Simulation summary

| Crystal | Functional | Remark | Result |
|---|---|---|---|
| VSi2/Cd2SeTe (001) Schottky junction | r2SCAN with HSE06 band edges | this method failed a lab check: a barrier's change between two contacts on one III–V crystal; this method failed a lab check: a barrier's change between two nitrides or other such compounds on Si or Ge | electron barrier height 0.15 eV; hole barrier height 0.95 eV |
| cubic PtSn2 (111)/cubic HfO2 (111) | r2SCAN+rVV10 | - | shortest film–substrate distance 2.18 Å; dipole potential step across the interface 0.20 eV |